With harmonic transition-state theory on r²SCAN+rVV10//rev-vdW-DF2, we obtain for the dissociation step *CCHCHCC → *CHCHCC + *C on the (111) facet of Mo (remark: the same calculation in rev-vdW-DF2 missed its lab check on barriers; a much lower path may exist) a log10(k$_{f}$/s⁻¹) at 200 °C of 0.7, a log10(k$_{f}$/s⁻¹) at 300 °C of 2.9, a log10(k$_{f}$/s⁻¹) at 400 °C of 4.4 and a log10 of the reverse rate constant in s⁻¹ at 300 °C, per site at unit coverages of 2.2.
Calculations on C$_{2}$H$_{2}$* → 2 CH* on N-precovered Rh(111) (4.0 N/nm²) (A = 1.01 nm²) with harmonic transition-state theory on r²SCAN+rVV10//rev-vdW-DF2 (remark: the same calculation in rev-vdW-DF2 missed its lab check on clean surfaces' barriers; the saddle has no imaginary mode on a rigid slab; DFT didn't follow the whole path; the slab's lower magnetic state isn't used) yield a log10(k$_{f}$/s⁻¹) at 200 °C of 6.4, a log10(k$_{f}$/s⁻¹) at 300 °C of 7.5, a log10(k$_{f}$/s⁻¹) at 400 °C of 8.3 and a log10 of the reverse rate constant in s⁻¹ at 300 °C, per site at unit coverages of 5.4.
Calculations on HCOOH* decomposition to CHOH* + O* over Ru(0001) in the presence of coadsorbed ethylcyclopentadienyl (EtCp) at 1.9 nm⁻² (A = 1.59 nm²) with harmonic transition-state theory on r²SCAN+rVV10//rev-vdW-DF2 (remark: the same calculation in rev-vdW-DF2 missed its lab check on clean surfaces' barriers) yield a log10(k$_{f}$/s⁻¹) at 200 °C of 4.8, a log10(k$_{f}$/s⁻¹) at 300 °C of 6.1 and a log10(k$_{f}$/s⁻¹) at 400 °C of 7.0.
With harmonic transition-state theory on RPBE//rev-vdW-DF2, we obtain for the reaction MoOCl$_{4}$* + H* → MoOCl$_{3}$* + HCl* on Si-terminated tetragonal MoSi$_{2}$(112) (remark: the surface itself rearranges; further bonds break past the saddle) a log10 of the forward reaction rate per site in s⁻¹ at unit coverages and 200 °C of -6.8, a log10 of the forward reaction rate per site in s⁻¹ at unit coverages and 300 °C of -3.1, a log10 of the forward reaction rate per site in s⁻¹ at unit coverages and 400 °C of -0.6 and a log10 of the reverse rate constant in s⁻¹ at 300 °C, per site at unit coverages of 1.3.
With harmonic transition-state theory on r²SCAN+rVV10//rev-vdW-DF2, we obtain for Ir(CH$_{2}$CHCH$_{2}$)(CO)$_{2}$(ads) → Ir(CH$_{2}$CHCH$_{2}$)(CO)(ads) + CO(ads) on Ir(111) (remark: the same calculation in rev-vdW-DF2 missed its lab check on barriers) a log10(k$_{f}$/s⁻¹) at 200 °C of 10.3, a log10(k$_{f}$/s⁻¹) at 300 °C of 10.8, a log10(k$_{f}$/s⁻¹) at 400 °C of 11.1 and a log10 of the reverse rate constant in s⁻¹ at 300 °C, per site at unit coverages of 7.2.
Calculations on decomposition of adsorbed AlH(CH$_{3}$)$_{2}$Cl to adsorbed AlH(CH$_{3}$)Cl and adsorbed CH$_{3}$ on Al/Sc-terminated Al$_{3}$Sc(111) with harmonic transition-state theory on optB88-vdW//rev-vdW-DF2 (remark: the same calculation in rev-vdW-DF2 missed its lab check on barriers) yield a log10(k$_{f}$/s⁻¹) at 200 °C of 2.3, a log10(k$_{f}$/s⁻¹) at 300 °C of 4.0, a log10(k$_{f}$/s⁻¹) at 400 °C of 5.2 and a log10 of the reverse rate constant in s⁻¹ at 300 °C, per site at unit coverages of 5.3.
Calculations on the surface reaction CH$_{3}$OH_ads → CH$_{3}$O_ads + H_ads on NiAl(110), Al/Ni termination with harmonic transition-state theory on optB88-vdW//rev-vdW-DF2 (remark: the same calculation in rev-vdW-DF2 missed its lab check on barriers) yield a log10(k$_{f}$/s⁻¹) at 200 °C of 8.6, a log10(k$_{f}$/s⁻¹) at 300 °C of 9.3, a log10(k$_{f}$/s⁻¹) at 400 °C of 9.8, a log10 of the reverse rate constant in s⁻¹ at 300 °C, per site at unit coverages of 3.9 and a reactive sticking coefficient at 300 °C (log10) of -0.6.